Calculated properties

## ordered Ga0.5Al0.5Sb [P-4m2, tetragonal], C(Sb), ordered compound, μi set to the pure elements
HSE06 hybrid DFT results
remark: not checked against measurements
defect formation energy E^f for a mid-gap Fermi level: 2.23 eV
thermodynamically stable charge state at EF = E_VBM + Eg/2: -1 e
defect formation energy ΔHD,q (q = -1, EF = EV): 2.78 eV

## 4H-SiC(000-1) slab whose top-layer C atoms are each capped with a single F, etch step (*Si)3CF + HF(g) → (*Si)2CHF + *SiF (HF breaking the C-Si back bond), lateral cell size: 0.98 nm²
HSE06-D3(BJ)//r2SCAN+rVV10 with a ωB97M-V cluster correction results
remark: not checked against measurements; on the hexagonally stacked one of this polytype's two terraces; other bonds change too
product energy relative to the separated reactants: 2.60 eV

## wurtzite GaN, (H(i) + N(i)) complex, N↑ − N↓ equivalent to 0 μB at q = +2 and 1 μB at q = +1
r2SCAN meta-GGA results
remark: the pair isn't bound at some charges; one charge would lose its carrier to a band; this method missed its lab check
(2+/1+) charge transition level above the VBM: -0.37 eV
(2+/1+) charge transition level below the CBM: 2.74 eV

## a-In-Zn-O (cation ratio In:Zn = 1:1), O atom (bonded to 1 In and 2 Zn; 3.85 Å from the defect) at an O vacancy with one H 3.6 Å away (charge -1; as H on metal; the missing O was bonded to 1 In and 3 Zn; the metals nearest to the vacant site are In at 2.0 Å, Zn at 2.1 Å, In at 2.4 Å, In at 2.6 Å and Zn at 3.1 Å)
r2SCAN meta-GGA results
remark: such values missed their lab check; a learned potential made the glass; it may ionize in a larger cell; metals trap two of the electrons, and in HSE06 such forms are almost never as stable as charge +1
¹⁷O quadrupole coupling C_Q (eQV_zz/h): 2.18 MHz
electric-field-gradient (EFG) asymmetry η: 0.62

## diffusion of the pair of substitutional P and a vacancy on Si sites along the (113) twin boundary in C54 TiSi2, a < b < c
r2SCAN meta-GGA results
remark: not checked against measurements
E_segr vs the same defect in bulk TiSi2 (<0 = bound): -1.76 eV

## WSe2, struck W lattice atom, 2H, bonded to 6 Se, 150-atom periodic cell, 0 K, lattice optimised with r2SCAN+rVV10, four-index PKA direction [1 -0.71 -0.29 -0.73], 24° from the closest bond, path 1.0 Å from the Se atom lying 2.3 Å ahead, ER = 27.1 eV (single run)
r2SCAN molecular dynamics results
E_pot(t = 1062.2 fs) − E_pot(perfect crystal): 12.70 eV

## Nb(CH3)3Cl2(a) → Nb(CH3)2Cl2(a) + CH3(a) on Si-terminated NbSi2(10-12) with 6.5 adsorbed CH3 per nm², periodic surface cell of 1.53 square nanometres
RPBE//rev-vdW-DF2 results
remark: the barrier may be far too high, as the path may not begin at the reactant's lowest pose; the saddle has no imaginary mode on a rigid slab; the surface itself rearranges; the layer rearranges into a higher form than its reference, and a lower one may exist; may include a further rebuilding of the surface; it binds differently on the clean surface
TS energy shift, covered minus clean surface, gas-referenced: 3.50 eV

## isolated Si adatom on a 1T-PtSe2 monolayer
r2SCAN+rVV10 results
remark: the program warned about an electronic state
nearest-neighbor Se distance at the saddle point of the minimum-barrier hop: 2.45 angstrom
saddle-point height over the outermost atom of the clean surface, lowest-energy hopping path: 1.71 angstrom
net atomic charge from Bader analysis at the saddle of the easiest hop: 0.68 e
size of the adatom's Hirshfeld spin moment at the activated state of the easiest hop: 0.22 μB

## Si [Fd-3m, cubic], Tl substituting for Si at the 90° Shockley partial, Burgers vector 1/6⟨112⟩, line along ⟨110⟩, glide plane (111), core structure: glide set, with the double-period reconstruction, one defect per 15.4 Å of line
r2SCAN meta-GGA results
distance between Tl and its closest neighboring atom at the core, charge -1: 2.57 angstrom
net atomic charge of Tl at the dislocation core from Löwdin population analysis, charge state -1: -0.21 e
distance from the dislocation core center to the most stable site, q = -1: 4.1 angstrom
excess Voronoi volume of its most stable site in the clean dislocation core, for charge state -1: 6.6 %

## clean Rh(111) surface, band of the C-C stretch of CH bonded to two C and Rh (mixed with the skeletal bend at Rh bonded to two C and 9 Rh; the lower in wavenumber of 2 such; one mode per cell) at the reacting site before the step C5H5* + H* → CpH (earlier: CpH dissociates at a bond to H), slab model with a cell area of 1.0 nm²
rev-vdW-DF2 results
remark: such values missed their lab check in r2SCAN+rVV10
band position (harmonic approximation): 974 cm-1

## gaseous SiCl2(NCMe), name: (acetonitrile)dichlorosilicon
binary-encounter-Bethe (BEB) theory on G0W0 levels//ωB97X-D3(BJ) results
remark: not checked against measurements
position of the maximum in the electron ionisation cross-section: 66 eV

## 6-atom gold nucleus on the surface of monolayer MoTe2, lowest-energy flat-lying configuration
r2SCAN+rVV10 results
remark: the flat form isn't level
shortest intracluster Au–Au distance: 2.62 angstrom
closest contact with a surface Te atom: 2.72 angstrom
sum of the Bader charges of the cluster atoms: -0.59 e
Σm_Hirshfeld over the cluster atoms (spin only): 0.0 μB
cluster–support adhesion energy, E_adh (gas-phase cluster fixed in the adsorbed geometry as reference, positive for binding): 3.24 eV

## free-standing (100) slab of polar orthorhombic (Pca21) Hf0.5Zr0.5O2 with 6 cation layers, polar axis c, Hf and Zr in alternate planes, 1×2 cell, bare, doped with 1 Ce for Hf per 51 Å² cell, dopants in the outermost cation layer at the face with the lower vacuum level before doping
PBEsol on r2SCAN+rVV10 geometries results
remark: the same calculation in r2SCAN+rVV10 missed its lab check; the doped film is only metastable; includes a lasting rearrangement of the host
segregation energy of Ce from the film's middle, negative if favorable: -0.924 eV per Ce

## reaction Al(iPr-amd)(CH3)2* → Al(iPr-amd)(CH3)* + CH3* on Co(0001), iPr-amd: N,N'-diisopropylacetamidinate
optB88-vdW//rev-vdW-DF2 results
remark: the same calculation in rev-vdW-DF2 missed its lab check; no saddle, as the path falls straight to the products
barrier along the proposed path, relative to the adsorbed reactant: 0.42 eV
peak energy of the proposed reaction pathway with respect to the gaseous reactant: -0.87 eV

## thermal ALD of CoSi2 on Co/Si-terminated CoSi2(110) from CoH(PF3)4, then Si2H6, doses: 10 Pa for 2 s then 100 Pa for 10 s, with 5 s purges
a mean-field microkinetic model on optB88-vdW//rev-vdW-DF2 (worse than guessing on published processes) results
remark: this model missed its lab check; growth from the precursor alone may be false; some by-products' volatility is assumed; no growth of CoSi2, with solid SiP favoured; that may be false, as this functional puts deposition too far uphill
net Co growth per cycle at 100 °C: 0.00 atoms/nm²
net Si growth per cycle at 100 °C: 0.00 atoms/nm²
net Co growth per cycle at 200 °C: 0.00 atoms/nm²
net Si growth per cycle at 200 °C: 0.0053 atoms/nm²

## bare monoclinic HfO2(001), surface Hf atom (bonded to 5 O, and to Cl of the adsorbate; 0.9 Å below the adsorbate-free surface's top heavy atom) beside intact adsorbed Si2Cl6, coverage 0.95 per nm²
r2SCAN+rVV10 results
remark: the surface is metastable, as it has a lower form; at best metastable, as a reacted form is lower
smallest bonded Hf–O distance: 1.98 angstrom
d_max(Hf–O): 2.38 angstrom
Hf–Cl bond length to the adsorbate: 2.60 angstrom